DFT results

r²SCAN predicts that orthorhombic YRhZnSi in Pnnm, #58 has a calculated bandgap of 0.0 eV.
r²SCAN predicts that tetragonal Cr5Ge in P4/nmm, #129 has an E_form of 0.0 eV per atom.
r²SCAN predicts that orthorhombic Ca3ScAlSb4 in Pnnm, #58 has an E_form of -1.0 eV per atom.
r²SCAN predicts that Fe6InSn in P-6m2 has a largest site-resolved magnetic moment of 2.76 μB, a net magnetization of 1.62 T, a Fermi-level spin polarization magnitude of 23 % and a FM stabilisation energy against the most favourable competing order of 42 meV per magnetic atom.
r²SCAN+rVV10 predicts that the (0 0 1) surface of orthorhombic Th3AuAsSe in Imm2, #44 has a surface energy per unit area of 1.4 J/m2.
r²SCAN gives orthorhombic LaMoO3 in Pnma, #62 a shear modulus of elasticity of 65 GPa and an E of 173 GPa.
r²SCAN+rVV10 gives orthorhombic GaSi2Sb in Pmn2_1, #31 an E_form of 0.0 eV per atom.
r²SCAN gives orthorhombic V3In2Sn5 in Amm2, #38 an average volume per atom of 23 A^3/atom.
r²SCAN gives orthorhombic Ba3MgO4 in Cmcm, #63 an average volume per atom of 18 A^3/atom.
r²SCAN predicts that La2MoO6 in P-1 has a bulk modulus of 106 GPa.
r²SCAN predicts that Fe2CoGe in F-43m has a shear modulus of elasticity of 76 GPa and an E of 201 GPa.
r²SCAN gives rhombohedral Ba3SeO6 in R-3, #148 an E_form of -2.2 eV per atom.
r²SCAN+U predicts that monoclinic CuO2 in C2/c, #15 has a magnetic moment per atom of 0.0 μB/atom.
r²SCAN predicts that triclinic Ba3Zn3N4 in P-1, #2 has a magnetic moment per atom of 0.0 μB/atom.
r²SCAN gives orthorhombic BeB2N2 in Pnnm, #58 a calculated direct gap Eg^dir of 0.75 eV.
G₀W₀@r²SCAN predicts that Si5O(PO4)6 in R-3 (start: r²SCAN) has a minimum direct band gap Eg (G0W0 on r2SCAN) of 9.77 eV and a minimum direct gap minus fundamental gap from G0W0 on top of r2SCAN of 0.00 eV.
r²SCAN predicts that monoclinic Sc2RhIr11Sn2B2 in Cm, #8 has a shear modulus of elasticity of 129 GPa and an E of 334 GPa.
r²SCAN predicts that cubic Ge12Si5 in Fd-3m, #227 (non-spin-polarized) has a ρ_calc of 3.92 g/cm^3 and an E_coh per atom of 4.05 eV per atom.
r²SCAN predicts that monoclinic Nb2S5 in P2_1/m, #11 has a magnetic moment per atom of 0.0 μB/atom.
r²SCAN predicts that monoclinic TaVGe2 in P2_1, #4 has a largest site-resolved magnetic moment of 1.09 μB, a net magnetization of 0.00 T and a Fermi-level spin polarization magnitude of 0.00 %.
r²SCAN+rVV10 predicts that TiGeNbTe4 in P1 has a magnetic moment per atom of 0.0 μB/atom.
a test of r²SCAN+U's magnetic order (no splitting calculated) gives orthorhombic Cu3Be2O5 in Pmmm, #47 (remark: not an altermagnet) a mean altermagnetic spin-splitting energy calculated with the HSE06 hybrid functional of 0.000 eV.
r²SCAN+U gives triclinic NiCr2ZrO6 in P-1, #2 an E_form of -2.5 eV per atom.
r²SCAN+rVV10 gives tetragonal Ti2PN in P4/nmm, #129 a magnetic moment per atom of 0.0 μB/atom.
r²SCAN predicts that CrSi2 in Fddd has a magnetic moment per atom of 0.0 μB/atom.
r²SCAN+rVV10 gives GeTaS4 in P2/m a largest site-resolved magnetic moment of 0.33 μB, a net magnetization of 0.00 T, a Fermi-level spin polarization magnitude of 0.00 % and a FM stabilisation energy against the most favourable competing order of -25 meV per magnetic atom.
r²SCAN+rVV10 predicts that orthorhombic MgGe2Se5 in Pnma, #62 has a calculated bandgap of 0.8 eV.
r²SCAN+rVV10 predicts that triclinic CuGa2RhS5 in P1, #1 has a magnetic moment per atom of 0.0 μB/atom.
r²SCAN+rVV10 predicts that monoclinic Ag3Ga2P3 in Pm, #6 has an average volume per atom of 19 A^3/atom.
r²SCAN predicts that tetragonal VNi9In2 in P4/mmm, #123 has a ρ_calc of 9.28 g/cm^3, an E_hull (compound itself excluded from the hull) of 77 meV atom⁻¹, an E_coh per atom of 4.35 eV per atom and a DOS at the Fermi level of 1.00 per eV per atom.
r²SCAN predicts that monoclinic VCuSi2 in P2_1/m, #11 has an E_form of 0.0 eV per atom.
PBEsol predicts that monoclinic Sr7Nb5O18 in P2_1/c, #14 has a ρ_calc of 5.63 g/cm^3, an E_hull (compound itself excluded from the hull) of 31 meV atom⁻¹ and a DOS at the Fermi level of 0.21 per eV per atom.